When a regular Si–Si bond with an extra H near the interface of SiO2 on Si0.75Ge0.25(001) strained to the silicon lattice (1.6 Å into the Si0.75Ge0.25 from interface 1) is calculated with TASK (remark: one site in one model; a metastable level in HSE06; its depth differs with its charge; the same calculation in HSE06 missed its lab check), the (+1/0) charge transition level above the VBM of Si0.75Ge0.25 is 0.62 eV and the (0/-1) charge transition level above the VBM of Si0.75Ge0.25 is 0.25 eV. We ran HISS on a silicon vacancy near the interface of silicon pseudomorphic to Si0.75Ge0.25(001) (7.4 Å into the Si from interface 1, at a site bonded to 4 Si) (remark: one site in one model; the same calculation in HSE06 missed its lab check) and found that its (+1/0) charge transition level above the VBM of Si0.75Ge0.25 is 0.28 eV and its (0/-1) charge transition level above the VBM of Si0.75Ge0.25 is 0.68 eV.